Task: estimate the optB88-vdW//rev-vdW-DF2 result for c-C(CH2CH3)CHCH(O)CHCHCH/Mo(111) (remark: the same calculation in rev-vdW-DF2 missed its lab check).
Answer: formation energy referenced to gas-phase CH4, H2O and H2 5.27 eV

Task: estimate the HSE result for a C vacancy near the SiO2-covered polar faces of 4H-SiC (3.1 Å into the 4H-SiC from interface 2, the C face, (000-1), of 4H-SiC against SiO2, at a site bonded to 4 Si, Fermi level at the VBM of 4H-SiC, against graphite) (remark: one site in one model; the carrier is trapped on other atoms nearby; not checked against measurements).
Answer: formation energy, charge state 0 4.48 eV

Q: What does HSE give for nitrogen substituting for oxygen in amorphous InGaZnO4 with a low density of 4.75 g/cm³ (Fermi level at the conduction band edge, reference states ½N2 and ½O2, oxygen site with original nearest neighbors Ga (1.81 Å) and In (2.05, 2.21 Å)) (remark: a learned potential made the glass; not checked against measurements, and a related check on crystals missed; a single hole may be bound too weakly; one site in one model; may include the glass's own relaxation)?
A: The formation energy of the defect in the 0 charge state is 4.50 eV.

Q: What does r2SCAN+rVV10//rev-vdW-DF2 give for adsorbed AlH(acac) on the ruthenium (0001) surface (acac: acetylacetonate) (remark: the same calculation in rev-vdW-DF2 missed its lab check)?
A: The reaction energy to form it from solid aluminum and gaseous CH4, H2O and H2 is 1.64 eV.

Q: What does r2SCAN+rVV10//rev-vdW-DF2 give for SiF2CH3 adsorbed on Ni/Si-terminated NiSi(010) (axes b < a < c) (remark: the same calculation in rev-vdW-DF2 missed its lab check)?
A: The formation energy referenced to gas-phase CH4, SiH4, HF and H2 is -3.43 eV.

Q: What does rev-vdW-DF2 give for RhO(EtCp) adsorbed on Rh(211) (remark: this method missed its lab check; a bond is so stretched that an adsorbate may be little more than its pieces)?
A: The reaction energy to form it from solid rhodium and gaseous CH4, H2O and H2 is 4.80 eV.

Q: What does r²SCAN give for F-doped amorphous In-Zn-O (one F_O, In:Zn = 1:2) (O site with bond lengths of 1.95, 2.03 Å (O–Zn) and 2.12, 2.51 Å (O–In) before defect formation, εF at the CBM, μ = ½E(F2) and ½E(O2)) (remark: a learned potential made the glass; not checked against measurements; one site in one model; in a larger cell the conduction band may take its electrons)?
A: The formation energy of the defect in the -1 charge state is 0.57 eV.

Q: What does HSE give for interstitial oxygen in amorphous indium gallium zinc oxide (In:Ga:Zn = 2:3:1) (at a site where it rests at charge 0 as a peroxide ion, with O bonded to Ga at 1.93 Å, In at 2.18 Å, In at 2.41 Å, and O bonded to Ga at 2.04 Å, Ga at 2.25 Å, Fermi level at the conduction band minimum, against ½O2) (remark: a learned potential made the glass; not checked against measurements, and a related check on crystals missed; one site in one model)?
A: The formation energy of the defect in the 0 charge state is 1.07 eV and the formation energy of the defect in the -2 charge state is -1.33 eV.

Task: estimate the r2SCAN+rVV10//rev-vdW-DF2 result for Sc(cyclo[C(CH2)CHCHCHCH])(MeCp) adsorbed on Sc/Si-terminated ScSi(010) (axes c < a < b) (remark: the same calculation in rev-vdW-DF2 missed its lab check).
Answer: formation energy, ΔE_form, using solid Sc, CH4 gas and H2 gas as references 10.39 eV

Task: estimate the r2SCAN+rVV10//rev-vdW-DF2 result for Ta(NH2)Cp(CO) adsorbed on N-terminated ε-TaN(10-11) (remark: the same calculation in rev-vdW-DF2 missed its lab check).
Answer: energy of formation from Ta(s), CH4(g), H2O(g), NH3(g) and H2(g) 2.87 eV

Task: estimate the r2SCAN+rVV10//rev-vdW-DF2 result for the HfH adsorbate on the Hf/N-terminated HfN(100) facet (remark: the same calculation in rev-vdW-DF2 missed its lab check).
Answer: formation energy with respect to solid Hf and gas-phase H2 1.11 eV

Task: estimate the RPBE//rev-vdW-DF2 result for Rh(CH3C(CH2)CH3)(CO)2* on Al–Rh-terminated RhAl(110) (remark: the same calculation in rev-vdW-DF2 missed its lab check).
Answer: reaction energy to form it from solid rhodium and gaseous CH4, H2O and H2 6.43 eV